Computed values

Ca4P6O19 [P-1], point defect Y_{Ca}, site 2i at 0.1 0.65 0.33, in the growth that favours it most by r²SCAN with HSE06 band edges → formation energy (E_F = E_g/2) 0.49 eV
V3Co [Pm-3n], neutral Co vacancy, Co-rich by r2SCAN meta-GGA → formation enthalpy 3.85 eV
KAlAs2O7 [P-1], (0 1 0)-oriented surface, half a plane of K2O2 termination above AsO by r2SCAN meta-GGA → average surface energy 0.51 J/m^2, occupied surface-state energy referenced to the valence band top 0.39 eV, average tensile surface stress (τ_11 + τ_22)/2 0.8 N/m
Heusler Co2TaAl, (1 1 1)-oriented surface, half a plane of Al termination above Co by r2SCAN meta-GGA → vacuum work function 4.54 eV
Sc2CF2 [P-3m1], point defect Mg_{Sc} by HSE06 hybrid DFT → trap level E_t − E_v (0/-) 0.46 eV, trap depth E_c − E_t (0/-) 1.39 eV
wurtzite GaN, V_{Ga}-Ge_{Ga} by HSE06 hybrid DFT → M_tot (q = 0) 2 Bohr magnetons, M_tot (q = -1) 1 Bohr magnetons, M_tot (q = -2) 0 Bohr magnetons
1T-ZrS2, point defect Sc_{Zr} by r²SCAN+rVV10 with HSE06 band edges → trap level E_t − E_v (0/-) 0.02 eV, trap depth E_c − E_t (0/-) 1.65 eV
CuMgZnF6 [P4_2nm], (1 0 0)-oriented surface, 3 F termination above CuMgZn by r2SCAN meta-GGA → average surface stress (f_xx + f_yy)/2 (positive in tension) 1.5 N/m